Simulation summary

bare Si(100), with buckled dimers (p(2×2)), reaction ZrCl4 → ZrCl3* + Cl* (dissociative adsorption), 1.18 nm² surface cell / r2SCAN+rVV10 (remark: the saddle covers only a later part of the step) / TS bond length of the new Zr-Si bond: 2.69 angstrom / TS bond length of the new Cl-Si bond: 2.12 angstrom / saddle-point distance R(Zr···Cl) of the bond broken in the reaction: 3.37 angstrom